HSE06 on r2SCAN geometries run on amorphous In-Ga-Zn oxide (In:Ga:Zn = 2:3:1), Zn atom (bonded to 4 O; 3.71 Å from the defect) at an O vacancy (charge +2; the missing O was bonded to 2 Ga and 1 Zn; nearest metals Ga at 1.7 Å, Ga at 2.3 Å, Zn at 2.5 Å, Ga at 3.4 Å and Zn at 3.7 Å) (remark: such values missed their lab check; a learned potential made the glass; includes a lasting rearrangement of the glass) finished: zinc-67 quadrupolar coupling C_Q = 33.6 MHz
LAK on r2SCAN geometries run on amorphous InGaZnO4 of low density (5.24 g/cm³), Zn atom (neighbours O at 1.90, 1.97 and 1.98 Å; H at 1.72 Å; nearest metal Ga at 3.01 Å; 1.72 Å from the defect) at an O vacancy holding two H (charge 0; as two H on metals; the missing O was bonded to 1 In, 1 Ga and 1 Zn; nearest metals Ga at 1.7 Å, Zn at 2.0 Å, In at 2.6 Å, Zn at 3.0 Å and In at 3.6 Å) (remark: such values missed their lab check; a learned potential made the glass; includes a lasting rearrangement of the glass) finished: zinc-67 quadrupolar coupling C_Q = -15.4 MHz, electric field gradient asymmetry parameter = 0.42
r2SCAN run on amorphous In-Ga-Zn-O (In:Ga:Zn = 3:1:2), Zn atom (bonded to 4 O; 3.33 Å from the defect) at an O vacancy holding one H (charge -1; as H on metal; the missing O was bonded to 3 In and 1 Ga; nearest metals In at 2.0 Å, Ga at 2.1 Å, In at 2.2 Å, In at 2.2 Å and Zn at 3.3 Å) (remark: such values missed their lab check; a learned potential made the glass; it may ionize in a larger cell; metals trap two of the electrons, and in HSE06 such forms are almost never as stable as charge +1) finished: zinc-67 quadrupolar coupling C_Q = 15.4 MHz, electric field gradient asymmetry parameter = 0.33
LAK on r2SCAN geometries run on amorphous In-Ga-Zn-O (In:Ga:Zn = 2:1:3), Zn atom (bonded to 4 O; to 5 O without the defect; 2.10 Å from the defect) at an O vacancy (charge +2; the missing O was bonded to 1 In, 1 Ga and 2 Zn; nearest metals Zn at 2.1 Å, Zn at 2.3 Å, In at 2.4 Å, Ga at 2.4 Å and Zn at 3.3 Å) (remark: such values missed their lab check; a learned potential made the glass) finished: zinc-67 quadrupolar coupling C_Q = 25.2 MHz